DFT results

Formula  Symmetry  Case  Theory  Remark  Result  observed
CaAlSiO4(OH)  P212121  -  r²SCAN  -  high-frequency relative permittivity 2.99; ionic dielectric constant ε_ion 5.76; n 1.73; birefringence magnitude 0.022; normal-incidence reflectivity from ε_∞ 0.072; optical polarizability 8.14 Å³ per formula unit  -
Be2TeSe  I-42d  at 300 K  r²SCAN  -  frequency ω at which the normalized cumulative κ_L reaches 50% 64 cm^-1; frequency ω at which the normalized cumulative κ_L reaches 90% 143 cm^-1  -
Cu2MoSe4  P-42m  at 300 K  r²SCAN+rVV10  -  median v_g (heat carriers, highest-κ direction) 1.5 km s⁻¹; median τ of heat-carrying phonons along the κ_max direction 20 ps  -
GaAlP2  I-42d, no. 122  -  r²SCAN  -  ω_LO,max 476 cm^-1  -
MgCuP  Pnma  electrons  r²SCAN+SOC  The undoped crystal's own electrons and holes change the coefficient by 10 μV/K or more up to 10¹⁸ per cm³ at 300 K, up to 10¹⁹ at 600 K and up to 10²⁰ at 900 K, and the second set's often at heavier doping and lower temperature too. Those values hang on the gap, and on giving electrons and holes the same relaxation time. r2SCAN usually makes a gap too narrow. HSE06 gives these bands a gap of 0.50 eV  maximum PF/τ at 600 K with a Seebeck coefficient of at least 100 μV/K in magnitude 14 ×10¹⁰ W/(m K² s); maximum PF/τ at 900 K with a Seebeck coefficient of at least 100 μV/K in magnitude 27 ×10¹⁰ W/(m K² s)  -
Nb4Mo3Ru  Pmmm, no. 47  -  r²SCAN  -  ħω_p,a 6.2 eV; plasma energy ħω_p in the b direction 6.2 eV; ω_p (E ∥ c) 5.5 eV  -
CoTiTeO6  P-31c  at 600 K  r²SCAN+U  -  median mean free path Λ of thermal energy carriers 12 nm; median v_g of heat-carrying phonons 3.3 km s⁻¹; median heat-carrier lifetime 3.6 ps  -
BaMo2O5(SeO3)2  Cmc2_1, no. 36  electrons as charge carriers  HSE06+SOC  -  Seebeck coefficient (1e+18 cm⁻³ doping, 900 K) -730 μV/K; Seebeck coefficient (1e+19 cm⁻³ doping, 900 K) -532 μV/K; Seebeck coefficient (1e+20 cm⁻³ doping, 900 K) -333 μV/K; Seebeck coefficient (1e+21 cm⁻³ doping, 900 K) -132 μV/K  -
MgGaN  P4/nmm, no. 129  600 K  r²SCAN  metallic, and in good metals electrons carry most of the heat; the lattice part leaves out scattering by electrons, so may be too high  κ_L along a in a single 100 nm grain 4.1 W/m-K; b-axis lattice thermal conductivity of a single 100 nm grain 4.1 W/m-K; lattice thermal conductivity along the c axis within a single 100 nm grain 2.9 W/m-K  -
TlErSe2  R-3m  at 300 K  r²SCAN+rVV10  -  third- to second-order force ratio F_3/F_2 in percent at classical thermal displacements 21; 100 × τ_4ph⁻¹/τ_total⁻¹ for heat-carrying modes 21; wave-like tunneling share of κ_L in percent 4  -
yttrium orthoaluminate  R-3c, no. 167  electrons as charge carriers  r²SCAN+SOC  -  Seebeck coefficient (1e+18 cm⁻³ doping, 900 K) -751 μV/K; Seebeck coefficient (1e+19 cm⁻³ doping, 900 K) -553 μV/K; Seebeck coefficient (1e+20 cm⁻³ doping, 900 K) -356 μV/K; Seebeck coefficient (1e+21 cm⁻³ doping, 900 K) -169 μV/K  -
Cu2HgGeSe3S  Cm  electrons  HSE06+SOC  -  maximum PF/τ at 300 K with a Seebeck coefficient of at least 100 μV/K in magnitude 1.2 ×10¹⁰ W/(m K² s); maximum PF/τ at 600 K with a Seebeck coefficient of at least 100 μV/K in magnitude 3.1 ×10¹⁰ W/(m K² s)  -
AgGaTeSe  Cc, no. 9  -  r²SCAN+rVV10  -  mean on-site interatomic force constant (IFC) for Ag 52 N/m; mean on-site interatomic force constant (IFC) for Ga 137 N/m; mean on-site interatomic force constant (IFC) for Te 124 N/m; mean on-site interatomic force constant (IFC) for Se 128 N/m  -
rynersonite (calcium metatantalate)  -  -  r²SCAN  -  vibrational Helmholtz free energy at 50 K 68 meV per atom; vibrational Helmholtz free energy at 100 K 67 meV per atom; vibrational Helmholtz free energy at 200 K 58 meV per atom; vibrational Helmholtz free energy at 298 K 42 meV per atom; vibrational Helmholtz free energy at 600 K -43 meV per atom; vibrational Helmholtz free energy at 1000 K -211 meV per atom  -
Ruddlesden–Popper Sr4Ti3O10  -  holes  r²SCAN+SOC  -  peak relaxation-time-normalized power factor at 300 K 19 ×10¹⁰ W/(m K² s); peak relaxation-time-normalized power factor at 600 K 34 ×10¹⁰ W/(m K² s); peak relaxation-time-normalized power factor at 900 K 46 ×10¹⁰ W/(m K² s)  -
SrCaSn2O6  Pmc2_1, no. 26  300 K  r²SCAN  -  κ_L along a in a single 100 nm grain 3.5 W/m-K; b-axis lattice thermal conductivity of a single 100 nm grain 3.4 W/m-K; lattice thermal conductivity along the c axis within a single 100 nm grain 3.6 W/m-K  -
MgGaAlS4  Imma, no. 74  -  r²SCAN  -  high-frequency relative permittivity 5.97; ionic dielectric constant ε_ion 6.03; n 2.44; birefringence magnitude 0.044; normal-incidence reflectivity from ε_∞ 0.176; optical polarizability 19.5 Å³ per formula unit  -
ZnAlAsS  R3m, no. 160  -  r²SCAN+SOC  -  intrinsic conductivity normalised by the relaxation time τ at 900 K 8.2e-05 ×10¹⁸ per Ω m s  -
cesium dodecaborate  Fm-3, no. 202  -  HSE  -  high-frequency relative permittivity 2.41; n 1.55; birefringence magnitude 0.000; normal-incidence reflectivity from ε_∞ 0.047; optical polarizability 27.4 Å³ per formula unit  -
gadolinium iodate  P2_1/c, no. 14  -  r²SCAN and HSE06  -  ω_LO,max 882 cm^-1  -
CaAuIn  Pnma, no. 62  -  r²SCAN  -  Ca phonon band center 149 cm^-1; Au phonon band center 73 cm^-1; In phonon band center 108 cm^-1  -
orthorhombic SrTcO3  -  -  r²SCAN and HSE06  -  static k value 22.1  -
Cs2UBr6  Fm-3m  -  r²SCAN+U  without LO-TO splitting  highest Γ-point phonon frequency 187 cm^-1  highest zone-centre phonon = 197 cm⁻¹ (A1g mode)
Mg2ZnTeO6  R3, no. 146  -  r²SCAN  signs depend on the cell's orientation  linear electrooptic coefficient r33 (electronic only) 0.80 pm/V; linear electrooptic coefficient r13 (electronic only) 0.29 pm/V; linear electrooptic coefficient r11 (electronic only) -0.41 pm/V; linear electrooptic coefficient r51 (electronic only) 0.29 pm/V; linear electrooptic coefficient r41 (electronic only) 0.00 pm/V; linear electrooptic coefficient r22 (electronic only) -0.21 pm/V  -